Simulation summary

Q: What does r²SCANh give for Cu8In7SbSe8S8 in C2?
A: The net magnetic moment μ is 0.0 Bohr magnetons per atom.

Q: What does r2SCAN meta-GGA give for La$_2$Cu$_3$ in Cmcm (remark: the magnetic order is undecided)?
A: The net magnetic moment μ is 0.1 Bohr magnetons per atom.

Q: What does r2SCAN meta-GGA give for ThCr2Si2-type YIr$_2$Si$_2$?
A: The net magnetic moment μ is 0.0 Bohr magnetons per atom.

Q: What does r2SCAN meta-GGA give for Ca2PtO4 in Pbam?
A: The net magnetic moment μ is 0.0 Bohr magnetons per atom.

Task: estimate the r²SCAN+rVV10 result for RbAgHfTe$_3$ in P2$_1$/m.
Answer: net magnetic moment μ 0.0 Bohr magnetons per atom

Task: estimate the GGA-PBEsol result for TiCd in P4/nmm.
Answer: net magnetic moment μ 0.0 Bohr magnetons per atom

Q: What does r2SCAN meta-GGA give for V$_2$WCr in Fm-3m?
A: The net magnetic moment μ is 0.0 Bohr magnetons per atom.

Task: estimate the r²SCAN+rVV10 result for Ta$_3$Te$_4$S$_2$ in C2/m.
Answer: net magnetic moment μ 0.0 Bohr magnetons per atom

Q: What does r2SCAN meta-GGA give for ZrCoCu in Imma?
A: The net magnetic moment μ is 0.0 Bohr magnetons per atom.

Q: What does r2SCAN meta-GGA give for Ti$_7$Co$_3$ in P6$_3$mc?
A: The net magnetic moment μ is 0.0 Bohr magnetons per atom.

Q: What does r2SCAN meta-GGA give for Er$_5$P$_4$Se in Immm (remark: 4f moments left out)?
A: The net magnetic moment μ is 0.0 Bohr magnetons per atom.

Q: What does r2SCAN meta-GGA give for AgAlSnS$_4$ in P4$_3$22?
A: The net magnetic moment μ is 0.0 Bohr magnetons per atom.

Task: estimate the r2SCAN meta-GGA result for Sc$_3$Pt$_2$In$_3$ in P-62m.
Answer: net magnetic moment μ 0.0 Bohr magnetons per atom

Task: estimate the r2SCAN meta-GGA result for Mn$_7$ZnN$_2$ in P4/mmm.
Answer: net magnetic moment μ 1.2 Bohr magnetons per atom

Task: estimate the r2SCAN meta-GGA result for ErNiIn in P-62m (remark: 4f moments left out).
Answer: net magnetic moment μ 0.0 Bohr magnetons per atom

Q: What does r²SCAN+rVV10 give for YGaI in P-3m1?
A: The net magnetic moment μ is 0.0 Bohr magnetons per atom.